Computed values

| Compound | Symmetry | Case | Functional | Remark | Result |
|---|---|---|---|---|---|
| trigonal Te(10-11) surface | - | 8.4 Å thick film | PBEsol | - | distance between the film's outermost nuclei 8.853 Å |
| tetragonal Na4H3F(110) surface | P4/mmm | 11.8 Å thick film | PBEsol | - | distance between the film's outermost nuclei 9.617 Å; shortest distance between two atoms 2.314 Å |
| orthorhombic Ba2PtH6(110) surface | Cmce | 8.2 Å thick film | PBEsol | - | distance between the film's outermost nuclei 7.271 Å; shortest distance between two atoms 1.656 Å |
| LaH3 | Fm-3m | (110) surface, 5.9 Å film | PBE | - | distance between the film's outermost nuclei 4.193 Å; shortest distance between two atoms 2.172 Å |
| cubic LiH(110) surface | Fm-3m | 14.2 Å thick film | PBE | - | distance between the film's outermost nuclei 12.67 Å; shortest distance between two atoms 1.877 Å |
| BaTlSiH | P3m1 | (11-20) surface, 11.3 Å film | PBEsol | - | distance between the film's outermost nuclei 11.44 Å; shortest distance between two atoms 1.848 Å |
| rhombohedral NaHFCl(11-20) surface | R3m | 10.2 Å thick film | PBE | - | distance between the film's outermost nuclei 8.512 Å; shortest distance between two atoms 1.018 Å |
| rhombohedral ScInF6(10-10) surface | R-3 | 4.9 Å thick film | PBEsol | doubtful: the cells may differ in a second way, such as a distortion that only some of them made, so their differences needn't come from the stated change | distance between the film's outermost nuclei 5.496 Å |
| tetragonal NaLiGaH2(110) surface | I4mm | 8.5 Å thick film | PBE | - | distance between the film's outermost nuclei 7.056 Å; shortest distance between two atoms 1.773 Å |
| rhombohedral CsRbH2(11-20) surface | R-3m | 10.7 Å thick film | PBEsol | - | distance between the film's outermost nuclei 8.714 Å; shortest distance between two atoms 2.836 Å |
| monoclinic Cs4PdNiSb4(010) surface | C2/m | 11.3 Å thick film | PBEsol | doubtful: the cell's symmetry or starting geometry may have kept it from a lower structure | distance between the film's outermost nuclei 10.21 Å |